Task: estimate the DFT-r2SCAN result for InPd₆Ba₂As (R-3m, No. 166).
Answer: sunlight absorbed by an opaque piece 48 %, daylight through a 10 nm film 28 %, width of hyperbolic range 0.00 eV and mean interband ε2 from 800 to 2500 nm 29

Q: What does r2SCAN with spin–orbit coupling give for NpScBaO₆ (P-31c, No. 163)?
A: The valence spin splitting is 0.00 meV, the valence spin splitting coefficient α is 0.00 eV Å, the conduction spin splitting is 0.00 meV and the conduction spin splitting coefficient α is 0.00 eV Å.

Task: estimate the DFT-HSE06 result for C₈H₁₇N₃O₄ (P2₁, No. 4).
Answer: calculated least direct gap 6.25 eV and calculated band gap with spin-orbit coupling 6.17 eV

Q: What does DFT-r2SCAN give for YGeSe (P4/nmm, No. 129)?
A: The bulk modulus is 77 GPa.

Task: estimate the r2SCAN+rVV10 result for BeN₆O₁₄ (Fdd2, No. 43).
Answer: electron mass (along a) 17 m_e and electron mass (along c) 40 m_e

Q: What does DFT-r2SCAN give for hcp Sm?
A: The elastic constant (C11) is 64.1 GPa, the elastic constant (C12) is 19.3 GPa, the elastic constant (C13) is 19.4 GPa, the elastic constant (C33) is 69.4 GPa and the elastic constant (C44) is 19.4 GPa.

Task: estimate the DFT-r2SCAN result for HfLa₂CaP₄ (P2/m, No. 10).
Answer: mean interband ε2 from 800 to 2500 nm 10

Q: What does DFT-r2SCAN give for Sr4Rh2TiO9 (P321)?
A: The volume is 13 Å³ per atom.

Task: estimate the DFT-r2SCAN result for Zr₅Y (P-62m, No. 189).
Answer: volume 25 Å³ per atom

Task: estimate the DFT-r2SCAN result for BiAu₂Tb₅ (I4/mcm, No. 140).
Answer: formation energy -0.8 eV per atom

Q: What does DFT-r2SCAN give for Hf2Ta4Ge3C3 (C2/c)?
A: The states at the Fermi level per eV per atom of its element (Hf 5d) is 0.60, the states at the Fermi level per eV per atom of its element (Ta 5d) is 0.72, the states at the Fermi level per eV per atom of its element (Ge 4s) is 0.026, the states at the Fermi level per eV per atom of its element (Ge 4p) is 0.30 and the states at the Fermi level per eV per atom of its element (C 2p) is 0.076.

Q: What does DFT-r2SCAN give for CoFe₂Sc₆ (Immm, No. 71)?
A: The mean Bader basin volume (Sc) is 14.6 Å³, the mean Bader basin volume (Fe) is 26.8 Å³ and the mean Bader basin volume (Co) is 32.9 Å³.